- 3C-SiC, interstitial phosphorus atom, charge state +5, free-carrier scattering neglected, defect concentration 1 × 10²⁰ cm⁻³: r2SCAN + T-matrix and Boltzmann transport (remark: this method missed its lab check on dopants that give free carriers; the defect's scattering is probably a little low) mean phonon relaxation rate due to defect scattering at 2 THz 0.21 ns⁻¹, mean phonon relaxation rate due to defect scattering at 3 THz 1.2 ns⁻¹, mean phonon relaxation rate due to defect scattering at 4 THz 4.1 ns⁻¹, mean phonon relaxation rate due to defect scattering at 6 THz 29 ns⁻¹, mean phonon relaxation rate due to defect scattering at 8 THz 190 ns⁻¹, mean phonon relaxation rate due to defect scattering at 12 THz 220 ns⁻¹